First-principles data

Compound; Case; Functional; Remark; Si-Ni bond length (min) [Å]; Maximum Si–Ni bond length [Å]; Bond length d(Si-Si) [Å]; d(Si–Sn_ads) [Å]
bare NiSi(010), in the setting Pnma, whose b is the shortest axis; "surface Si atom (bonded to 4 Ni and Si, and to Sn of the adsorbate; 0.1 Å above the adsorbate-free surface's top heavy atom) beside intact adsorbed Sn(NMe2)4, coverage 0.44 per nm²"; r²SCAN+rVV10; "the thin slab distorts; the surface is metastable, as it has a lower form; at best metastable, as a reacted form is lower"; 2.32; 2.42; 2.47; 2.70